SrMnS₂ in Pnma, no. 62 was studied in r²SCAN+rVV10, where its net magnetic moment μ equals 0.00 μ_B/atom.